Calculated properties

Crystal & Space group & System & Method & Remark & Result & experimental value \\
\hline
Ga$_{2}$N$_{3}$Sc & No. 44 & - & r²SCAN & - & heat of formation -0.90 eV/atom & - \\
AlCrLi$_{3}$O$_{5}$ & No. 33 & - & r²SCAN+U & - & V/N 10.3 A^3/atom & - \\
Hg$_{2}$O$_{7}$Os$_{2}$ & No. 227 & - & r²SCAN & - & shear modulus μ 86 GPa; Young's modulus E 225 GPa & - \\
GeIr$_{2}$O$_{6}$ & No. 5 & no spin & r²SCAN & - & V/N 10.5 A^3/atom & - \\
tetragonal pentamolybdenum trisilicide(321) & No. 140 & - & r²SCAN & - & surface formation energy 2.57 J/m² & - \\
AsIn$_{3}$S$_{6}$ & No. 5 & - & r²SCAN+rVV10 & - & computed band gap 0.97 eV & - \\
RhSbSe$_{5}$Zr & No. 12 & - & PET-MAD, harmonic, on a structure that the potential relaxed and DFT didn't & - & lowest Γ-point optical phonon frequency from a machine-learned potential (negative if imaginary) 26 cm^-1; highest Γ-point phonon frequency without LO-TO splitting (machine-learning potential) 279 cm^-1; MLIP-predicted frequency of the softest cell-doubling mode (negative for an unstable mode) 10 cm^-1; imaginary soft-mode frequency from an ML potential (most negative value, 0 if none) 0 cm^-1; maximum phonon frequency (machine-learning potential) 281 cm^-1; average phonon frequency from a machine-learning interatomic potential 144 cm^-1 & - \\
AsF$_{8}$Sc & No. 15 & - & r²SCAN+rVV10 & - & heat of formation -3.06 eV/atom & - \\
CuFeMnRuTi$_{2}$ & No. 25 & - & r²SCAN & - & heat of formation -0.29 eV/atom & - \\
Co$_{2}$LiPd$_{2}$ScSn$_{2}$(001) & No. 99 & - & r²SCAN & - & surface formation energy 1.27 J/m² & - \\
SrC2-II & C2/c & - & r²SCAN+rVV10 & - & bulk modulus B$_{0}$ 50 GPa & - \\
As$_{2}$Fe$_{4}$Lu(211) & No. 136 & - & r²SCAN & - & surface formation energy 1.26 J/m² & - \\
CdH$_{2}$O$_{4}$Pb & No. 14 & - & r²SCAN+rVV10 & - & mass per unit volume 7.47 g/cm³; decomposition energy (negative if stable) -23 meV/atom; cohesive energy E$_{c}$ 3.72 eV/atom & - \\
CoIn & No. 191 & - & r²SCAN & - & magnetization M 0.80 μ_B/atom & - \\
O$_{2}$P & No. 64 & - & r²SCAN+rVV10 & - & mass per unit volume 3.02 g/cm³; cohesive energy E$_{c}$ 4.95 eV/atom & O2P (orthorhombic): density = 2.539 g/cm³ (293 K) \\
AuInMgS$_{2}$ & No. 12 & - & r²SCAN+rVV10 & - & mass per unit volume 6.68 g/cm³; cohesive energy E$_{c}$ 3.82 eV/atom; DOS at the Fermi level 0.096 per eV per atom & - \\
AlTi$_{2}$V & No. 225 & - & r²SCAN & - & magnetization M 0.44 μ_B/atom & - \\
As$_{14}$CrCs$_{8}$O$_{4}$ & No. 5 & - & r²SCAN+rVV10 & - & heat of formation -0.89 eV/atom & - \\
AuSiNS & Pca21 & - & r²SCAN+rVV10 & - & V/N 15.4 A^3/atom & - \\
mercury(II) chromate (HgCrO$_{4}$) & No. 63 & - & G0W0@r²SCAN & - & computed G₀W₀ gap 2.98 eV & - \\
Bi$_{3}$Ca$_{3}$Rh & No. 166 & - & r²SCAN & - & magnetization M 0.00 μ_B/atom & - \\
NbO$_{3}$Sc & No. 2 & - & r²SCAN & - & heat of formation -3.18 eV/atom & - \\
dialuminum tritelluride (Al$_{2}$Te$_{3}$) & No. 12 & - & r²SCAN+rVV10 & - & magnetization M 0.00 μ_B/atom & - \\
trimanganese diphosphide (Mn$_{3}$P$_{2}$) & No. 12 & - & r²SCAN+rVV10 & - & mass per unit volume 5.64 g/cm³; cohesive energy E$_{c}$ 4.07 eV/atom; DOS at the Fermi level 0.464 per eV per atom & Mn3P2 (phase not stated): density = 5.12 g/cm³ (291 K) \\
Li2Ti3VN6 & C2/m & - & GGA-PBEsol & - & mass per unit volume 4.58 g/cm³; DOS at the Fermi level 0.21 per eV per atom & - \\
CrO$_{6}$Ti$_{2}$ & No. 136 & - & r²SCAN+U & - & magnetization M 0.22 μ_B/atom & - \\
cubic CsFeO$_{2}$ & - & - & r²SCAN+U & - & mass per unit volume 4.71 g/cm³ & - \\
AlAs$_{3}$V$_{2}$ & No. 143 & - & r²SCAN+rVV10 & - & V/N 18.8 A^3/atom & - \\
O$_{7}$Ti$_{2}$W & No. 65 & - & r²SCAN+rVV10 & - & magnetization M 0.00 μ_B/atom & - \\
TiWF6 & P-1 & - & r²SCAN+U & - & heat of formation -3.09 eV/atom & - \\
β-tellurium(IV) oxide & No. 61 & - & r²SCAN+D4 & - & heat of formation -1.10 eV/atom & formation enthalpy = -323 kJ/mol (orthorhombic) \\
hexagonal FeInO3 & P63/mmc & (0001) surface & r²SCAN+U & may be polar & surface formation energy 1.52 J/m² & - \\